- amorphous indium gallium zinc oxide with an atomic ratio of In:Ga:Zn = 1:4:1, O atom (bonded to 1 In, 1 Ga and 1 Zn; 3.22 Å from the defect) at an O vacancy holding one H (charge +1; as H on metal; the missing O was bonded to 1 In, 1 Ga and 1 Zn; nearest metals Ga at 1.9 Å, In at 2.1 Å, Zn at 2.2 Å, Ga at 3.5 Å and Zn at 3.6 Å): DFT-r2SCAN (remark: such values missed their lab check; a learned potential made the glass) C_Q (e²qQ/h) of ¹⁷O 5.08 MHz, quadrupole asymmetry parameter η 0.68